Computed values

Si dissolved in Ir at 550 K; r2SCAN; free energy of grain boundary segregation: -0.936 eV; solute segregation energy at the strongest trapping site: -1.400 eV; volume change per dissolved impurity atom: -1.758 Å^3
ZrGa2/β-Ga2O3(100) contact; r2SCAN; interfacial energy: -0.22 J m⁻²
cubic Rh(111) grown on rhombohedral AlF3(0001); r²SCAN+rVV10; minimum interfacial distance: 2.12 Å; interfacial dipole shift: -2.54 eV
cubic MgPd(111) grown on orthorhombic Sr3P4(010); r²SCAN+rVV10 (remark: this method failed a lab check: work of separation); work of separation (WoS): 1.46 J m⁻²
FePt3/4H-SiC(0001) contact; r²SCAN with HSE06 band edges (remark: this method failed its lab check); n-type Schottky barrier height: 1.84 eV; p-type Schottky barrier height: 1.30 eV
largely disordered Ba3Ta/Al2O3 gate stack; r²SCAN with HSE06 band edges (remark: a learned potential made the glass; doubtful); p-type Schottky barrier height: 5.213 eV
P63/mmc Tb(0001) on Immm Sr2PdO3(001); r²SCAN+rVV10; minimum interfacial distance: 2.13 Å; interfacial dipole shift: 0.66 eV
K0.5Ag0.5Ta0.5Nb0.5O3/KNbO3 on KNbO3(001); a dielectric-dependent hybrid + spin-orbit coupling; valence band offset of K0.5Ag0.5Ta0.5Nb0.5O3 with respect to KNbO3: 0.159 eV; calculated bandgap of K0.5Ag0.5Ta0.5Nb0.5O3: 3.100 eV; calculated bandgap of KNbO3: 2.889 eV